r²SCAN+rVV10 gives the etch step (*O)SiF2(CH3) + HF(g) + NH3(g) → *OH + NH3(g) + SiF3(CH3)(g) (HF breaking the last Si-O back bond, with NH3 as the proton's relay) on α-cristobalite SiO2(101) with 4.9 single silanols per nm² (1.63 nm² cell) (remark: this method missed its lab check on barriers; a barrierless path may exist; a higher saddle may lie on the way; a proton is already shared or passed in the adsorbed state; the saddle covers only a later part of the step) a forward barrier from the adsorbed state of 0.72 eV and an overall Ea (max. rise from any state to a later one, incl. desorption) of 1.82 eV. HSE06-D3(BJ)//r²SCAN+rVV10 with a CCSD(T) cluster correction gives the etch step (*N)SiF3 + HF(g) + H2O(g) → *NH + H2O(g) + SiF4(g) (HF breaking the last Si-N back bond, with H2O as the proton's relay; once the site has reacted with 2 HF; the site also has a dative bond to *NH2) on amorphous Si3N4 with 4.3 NH2 and 4.3 NH per nm² (at the Si that starts bonded to F at 1.61, F at 1.61, F at 1.63, N at 1.72 and N at 2.15 Å, whose 1.72 Å bond breaks, 1.16 nm² cell) (remark: r2SCAN+rVV10 missed its lab check on barriers; a higher saddle may lie on the way; its edge-sharing tetrahedra may be unusually reactive; one patch of a glass that a learned potential made; one site of one small amorphous model; the surface is metastable, as it has a lower form) a forward barrier from the adsorbed state of 1.76 eV.